{"compound": "zinc-blende GaAs", "space_group": "F-43m", "method": "at 0 K, r2SCAN", "max. clamped EO coefficient r_ij [pm/V]": 2.70, "max. n³r^S [pm/V]": 107.6, "constant-strain n³r normalised by the permittivity along the field for the most favourable direction [pm/V]": 7.887}
{"compound": "Zn2GeS4", "space_group": "I-4", "method": "r²SCAN", "high-frequency dielectric constant": 5.71, "min. optical phonon freq. (Γ point) [cm⁻¹]": 100, "maximum phonon frequency ω_max at Γ (with NAC) [cm⁻¹]": 414, "highest principal value of the static permittivity tensor ε(0)": 8.81}
{"compound": "BaZrAs2O8", "space_group": "C2/m", "method": "r2SCAN+rVV10", "density [g/cm³]": 4.49, "energy above the lowest-energy combination of other phases [meV/atom]": 4, "atomisation energy per atom [eV/atom]": 5.52}
{"compound": "zincospiroffite (Zn2Te3O8)", "system": "(2 0 1) slab", "method": "r²SCAN", "surface energy per unit area [J/m²]": 0.4}
{"compound": "Al2Cu2TeSe3", "space_group": "C2", "method": "r2SCAN, harmonic", "r2SCAN rms vibrational amplitude of Cu per Cartesian direction at 298 K [angstrom]": 0.1312}
{"compound": "NbScN2 (10-10)", "space_group": "P63/mmc", "method": "r²SCAN", "work function φ [eV]": 3.2}
{"compound": "Y3AlO6", "space_group": "Cmc21", "system": "wavelength: 589", "method": "HSE06 with independent particles, at 589 nm", "n at 589 nm (HSE06, for ħω < direct E_g)": 1.859, "Δn at 589 nm (HSE06 bands, for hν < direct E_g)": 0.017}
{"compound": "Aurivillius-phase Ta2Bi2SrO9 (5 1 1)", "space_group": "Cmc21", "method": "r²SCAN", "surface energy per unit area [J/m²]": 1.1}